Simulation summary

Compound	Space group	Functional	Result
B2Al4Sb5As	P3m1	DFT-HSE06	atomic volume 24.4 A^3/atom
Ga7NP3As3	R3m	DFT-r2SCAN	atomic volume 20.0 A^3/atom
Sn2Zn3Te5	I-4m2	BLYP	calculated energy band gap 0.24 eV
BaCd2O3	P-3m1	DFT (LDA)	bulk modulus 131 GPa